Calculated properties

Calculations on Ru2P (Fm-3m, cubic) with DFT (PBE) yield a bulk modulus of 243 GPa.
With PBE+D3(BJ), we obtain for Ga4Se3S (P3m1) (-1% uniaxial strain along [1-100]) a mean transverse strain of 0.250 %.
Calculations on In4Se3S (R3m, rhombohedral) ((0001) biaxial strain, ε = -1.6%) with PBE+D3(BJ) (remark: doubtful) yield an energy relative to the unstrained cell of 3.517 meV/atom.
Calculations on AgCuNiSn (F-43m) with DFT (PBE) yield a formation energy of 0.1 eV per atom.
Calculations on Co3Pd3In2Bi2 (Pmm2, orthorhombic) with r2SCAN meta-GGA yield a magnetic moment of 0.3 μB per atom.
With TPSS, we obtain for Pb2SSe (P4/mmm, tetragonal) ([001] axis strained by +3%, remaining dimensions unchanged) an energy relative to the unstrained cell of 9.233 meV/atom and a uniaxial stress, positive in tension of 3.282 GPa.
With PBE0@PBE, we obtain for Mg2CdZnO4 (P4mm) (+1.6% uniaxial strain along [110], other dimensions held) a calculated band gap of 2.8 eV.
Calculations on InGaN2 (P3m1, trigonal) ((10-10) biaxial strain, ε = -1%) with optB88-vdW yield a volume of 14 Å³ per atom.